Crystal	Symmetry	System	Functional	Result
Ge$_3$Sn	P$\bar{4}$m2	neutral Li interstitial (Li$_{i}$), 32-atom cell, Ge-rich	GGA-PBEsol	defect formation enthalpy ΔH$_f$ -0.2 eV
BiInSe$_3$	R3m	two-dimensional structure, 3 layers	PBE+D3(BJ)	cleavage energy 0.4 J/m2
BiSbI$_6$	-	two-dimensional structure	LDA	conduction band minimum below the vacuum level 4.1 eV
Hf$_2$S	P6$_3$/mmc	(10$\bar{1}$0) surface plane, 5.9 Å film	GGA-PBE	average nearest-neighbor distance 2.542 angstrom; separation of the film's two opposite outermost atomic planes 4.479 angstrom; shortest nearest-neighbor distance 2.510 angstrom